According to HSE06@PBE, B3 Ga1 N4 (space group #44) (P = 6 GPa) has a calculated VBM–CBM gap of 2.32 eV.
At the rev-vdW-DF2 level, Mo2 S6 Ti1 (space group #162) shows a calculated VBM–CBM gap of 0.00 eV.
In experiments on CuInSe2 (chalcopyrite, I-42d), the band gap is 1.04 eV (300 K). According to optB88-vdW, copper indium selenide (space group #115) has a calculated VBM–CBM gap of 0.00 eV.
At the HSE06+D3 level, C5H5NO (space group #92) shows a calculated VBM–CBM gap of 4.36 eV.